r2SCAN+rVV10 run on Ba2(C2O4)2·7H2O (C2/c) finished: average QTAIM atomic volume of Ba = 23.7 Å³, average QTAIM atomic volume of H = 1.8 Å³, average QTAIM atomic volume of C = 5.1 Å³, average QTAIM atomic volume of O = 16.5 Å³
r2SCAN+rVV10 run on C4HCl2NO2 (P21/c) finished: electron effective mass m* = 3.20 m0
HSE run on MgFeV(P2O7)2 (P1) finished: maximum absolute local magnetic moment on Fe (atomic-sphere integration) = 4.08 Bohr magnetons, maximum absolute local magnetic moment on V (atomic-sphere integration) = 1.52 Bohr magnetons
r2SCAN+rVV10 run on AgInSn2Se6 (C2/c) finished: barycentre of the filled part of the Sn 5s band referenced to the valence band edge E_v = -8.25 eV, n(Sn 5p) per atom summed over filled states = 2.0, n(Se 4p) per atom summed over filled states = 4.5, barycentre of the filled part of the Se 4p band referenced to the valence band edge E_v = -2.61 eV
r2SCAN+U run on CuPdO3 (P-1) finished: NN Cu–O separation = 1.91 Å, NN Pd–O separation = 1.99 Å
r2SCAN+rVV10 run on CuAuGa2Te4 (I-42m) finished: total DOS at the Fermi energy calculated with SOC = 0.02 per eV per atom
r2SCAN+U run on TiTa2O6 (C2/m) finished: Bader partial charge averaged over Ti sites = 2.10 e, Bader partial charge averaged over Ta sites = 2.83 e, Bader partial charge averaged over O sites = -1.29 e
r²SCAN run on Li6CuB4O10 (P1) finished: C24 = 1.8 GPa, C25 = -1.6 GPa, C26 = -37.3 GPa, C34 = -19.9 GPa, C35 = 6.4 GPa, C36 = -6.9 GPa